First-principles data

compound	space group	case	expt.	method	remark	result
CoCl3	P6_3/mcm	-	-	DFT (LDA)	doubtful: it includes the strain energy of another functional's geometry	E_form -0.8 eV atom⁻¹
Ta2MoN3	R32	-	-	MACE-MPA-0 (machine-learned potential)	-	K0 390 GPa
Co2Br5Cl	Amm2	-	-	DFT (LDA)	doubtful: it includes the strain energy of another functional's geometry	E_form -0.7 eV atom⁻¹
Ge3SiO8	Cmmm	Ag substituting for Si, 1 in 4	-	PET-OMat-S (machine-learned potential)	-	substitutional energy 9.8 eV
m-GaTe	-	two-dimensional crystal, 2 layers thick	GaTe (C2/m): ionisation energy 4.95 eV	PBE+D3	-	ionization energy 4.9 eV
NbP (11-20) surface	P-6m2	thickness t = 8.2 Å	-	MS2	-	work function 4.0 eV
L12 AuCu3	Pm-3m	-	-	DFT-PBEsol	-	density of electronic states g(E) within roughly 0.2 eV on either side of the Fermi level 0.293 states/eV per atom; Fermi velocity averaged over the Fermi surface 8.471 10⁵ m/s
Ni7Sn4	P-6m2	point defect v_Sn (q = 0) (8-fold site), 33-atom supercell	-	AM05	-	density of electronic states g(E) within roughly 0.4 eV on either side of the Fermi level 0.659 states/eV per atom
In2GaAlN4 (11-20) surface	P3m1	thickness t = 6.7 Å	-	HSE06@PBE	-	EA 4.4 eV
CaH2	P4_2/mnm	-	-	DFT-PBE	-	shear modulus (VRH average) 13.13 GPa; Young's modulus E in the Hill approximation 35.38 GPa; C11 39.00 GPa; C12 37.21 GPa; C13 27.18 GPa; C33 102.3 GPa
berndtite (SnS2)	P-3m1	two-dimensional crystal, 3 layers thick	SnS2 (P-3m1): electron affinity 4.16 eV (single crystal, 300 K, slight surface contamination, possible band bending, XPS and IPES)	DFT (LDA)	-	EA 5.4 eV
delta′-NbN (10-10) surface	-	thickness t = 5.1 Å	-	DFT-PBE	doubtful: it includes the strain energy of another functional's geometry	surface energy 2.2 J m-2